DFT results

| formula | symmetry | functional | remark | result |
|---|---|---|---|---|
| monoclinic CuAs2O6 | C2/m | r²SCAN+U+rVV10 | - | largest atomic magnetic moment 0.78 μB; μ0M 0.00 T; energy by which FM order is favored over the best competing order -7 meV per magnetic atom |
| tetragonal CoNi12Ge3 | P4/mmm | r²SCAN | the magnetic order is undecided | largest atomic magnetic moment 2.14 μB; μ0M 0.37 T; absolute spin polarisation at the Fermi level 62 %; energy by which FM order is favored over the best competing order 1 meV per magnetic atom |